In2 S1 Sc2 (space group No. 166), (11-20) slab, film thickness 3.5 Å; r2SCAN+SOC; calculated bandgap energy: 0.00 eV
YSc2N (space group R-3m), (11-20) surface, 4.9 Å film; DFT-HSE06 (remark: doubtful: it includes the strain energy of another functional's geometry); surface energy per unit area: 1.27 J/m^2